First-principles data

crystal	space group	system	theory	remark	formation energy per atom [eV/atom]	experiment
MnFePd₆	#225	-	PBEsol	-	-0.14	-
Y₂MgZrO₆	#14	-	PBEsol	doubtful: it includes the strain energy of another functional's geometry	-3.45	-
FePtNi₂	#99	-	WC	doubtful: it includes the strain energy of another functional's geometry	-0.05	-
Ge₄WSnO₈	#10	-	PBE	doubtful: it includes the strain energy of another functional's geometry	-1.29	-
CsBaI3	Pnma	-	PBEsol	-	-1.89	-
Cs2IBr	P4/mmm	-	PET-MAD-S 1.6 (machine-learned potential)	-	-2.02	-
ZrVMo₂	#10	-	SevenNet-l3i5 (machine-learned potential)	-	0.08	-
Sr3ZrTi2O9	P4/mmm	-	PBE	-	-3.16	-
Li2InPTe	P4/mmm	-	r2SCAN	-	-0.59	-
SnMgO2	P4/nmm	-	AM05	-	-1.69	-
CsCl-type HgMn	#221	-	MACE-MPA-0 (machine-learned potential)	-	0.29	formation enthalpy -1 kcal/mol, or -0.0217 eV/atom
AuCuSb	#129	-	LDA	doubtful: it includes the strain energy of another functional's geometry	0.05	-
BaCuGaH₆	#216	-	PBEsol	-	-0.12	-
Ta₂W₃C₂N₃	#6	-	optB86b-vdW	doubtful: it includes the strain energy of another functional's geometry	-0.70	-
Ta₂NiTe₅	-	ultrathin sheet	r2SCAN	-	-0.39	-
TaIr₃O₈	#65	-	PBE	-	-1.31	-
Zr₂TiTaSi₈	#3	-	PBEsol	-	-0.63	-
YFe₄Al₈	#139	-	PBEsol	-	-0.45	-
Pb₂CaCl₆	#139	-	PBE	-	-1.46	-
CdSnO₃	#12	-	PBE	doubtful: it includes the strain energy of another functional's geometry	-1.23	-
BaPbCu₂O₄	#38	-	MACE-MPA-0 (machine-learned potential)	-	-1.31	-
Ni₄AgCuIn₂	#6	-	PBEsol	-	-0.03	-
In2Ga2SiO8	C2/m	-	PBE	-	-1.86	-
Ta₂O₅	#139	-	PBE	doubtful: it includes the strain energy of another functional's geometry	-2.68	Ta2O5 (phase not stated): formation enthalpy -2090 kJ/mol (298 K)